First-principles data

| Formula | System | Method | Remark | Binding energy (positive if bound) relative to interstitial H 4.7 Å into the monoclinic HfO2 (Fermi level at the VBM of monoclinic HfO2) [eV] | Binding energy (positive if bound) relative to interstitial H 4.7 Å into the monoclinic HfO2 (Fermi level at mid-gap of monoclinic HfO2) [eV] |
|---|---|---|---|---|---|
| V_O + H near the interface of m-HfO₂(001) on amorphous SiO₂ | distance to interface 1 = 0.7 Å, in m-HfO₂ | r2SCAN meta-GGA | one site in one model; the defect moves or rebonds away from this site; the passivant doesn't stay bonded at the defect; includes a wider rearrangement of the stack; its depth differs with its charge; not checked against measurements | 0.46 | 0.46 |